rev-vdW-DF2 predicts that CH3CH2OH adsorbed on W(110) has a shortest bond from adsorbate O to surface W of 2.22 Å, a C-H bond length within the adsorbate of 1.10 Å, a C-C bond length within the adsorbate of 1.51 Å, a C-O bond length within the adsorbate of 1.46 Å and a O-H bond length within the adsorbate of 0.98 Å.